We ran HSE on gallium-site calcium in ordered Ga0.25Al0.75P [P-43m, #215] (atomically ordered alloy) and found that its minimum Ca–P interatomic distance in charge state 0 is 2.68 Å, its off-center displacement of Ca (charge state 0) is 0.26 Å, its minimum Ca–P interatomic distance in charge state -1 is 2.66 Å and its off-center displacement of Ca (charge state -1) is 0.03 Å.